First-principles data

LDA run on MgCd2SeSTe [Cm] finished: ΔH_mix relative to MgCd2S2Te (Imm2) and MgCd2Se2Te (Imm2) = 1.022 meV per atom
PBE0 run on Mg2Cd4Se3STe2 [P1] (remark: doubtful: it includes the strain energy of another functional's geometry) finished: ΔH_mix relative to MgCd2S2Te (Imm2) and MgCd2Se2Te (Imm2) = 1.427 meV per atom